| crystal | symmetry | method | result |
|---|---|---|---|
| potassium silicide KSi | I4<sub>1</sub>/acd | DFT-r2SCAN | bulk over shear modulus 1.63; longitudinal sound speed 4.30 km/s; transverse sound speed 2.49 km/s; mean sound speed 2.77 km/s; Debye temperature 265 K; minimum lattice thermal conductivity 0.53 W/(m K) |
| LiNbAs2O7 | P1 | DFT-r2SCAN | mean Bader charge (Li) 0.92 e; mean Bader charge (Nb) 2.85 e; mean Bader charge (As) 2.37 e; mean Bader charge (O) -1.22 e |
| Nb3P | I-4 | DFT-r2SCAN | interband ε2 (3 eV) 20; interband ε2 (5 eV) 12 |
| SrIrAl<sub>2</sub> intermetallic | R-3m | DFT-r2SCAN | states at the Fermi level 0.32 per eV per atom |